Computed values

Crystal & Case & Method & Remark & EA [eV] \\
\hline
WMoO₆ & two-dimensional structure & r2SCAN & doubtful & 7.14 \\